First-principles data

We ran optB86b-vdW on a neutral Oᵢ center in Ta₃AlB₈ (P6/mmm, hexagonal) (48 atoms/cell) and found that its D(E) averaged from about 0.4 eV below to about 0.4 eV above EF is 0.232 states/eV per atom.

We ran SevenNet-0 (machine-learned potential) on Rh₂Co₅RuNi₄ (Cm, monoclinic) and found that its atomic volume is 12 Å^3/atom.